Calculated properties

- Sc5Ge3 in P63/mcm, (10-11) surface, ending in half a plane of Sc over Ge, Sc, ScGe, Sc, Ge and 2 Sc: r2SCAN shift of the outer Sc atoms toward the vacuum, relative to the slab midplane -0.30 Å
- 2H-MoS2 in P63/mmc, W on Mo's site next to a vacancy of Mo: HSE06 (remark: W_Mo–v_Mo(-3) may not be converged; shallow levels aren't counted) lowest stable charge state -3 e
- boron thiophosphate in I222, point defect Ge$_\text{B}$: r2SCAN+rVV10 with HSE06 band edges charge-state transition level (+1/0) referenced to the VBM 1.68 eV, charge-state transition level (+1/0) under the CBM 1.41 eV, charge-state transition level (0/-1) referenced to the VBM 1.92 eV, charge-state transition level (0/-1) under the CBM 1.17 eV
- D023 titanium trialuminide (0 0 1), top layer Al, then Ti: r2SCAN work function Φ 4.3 eV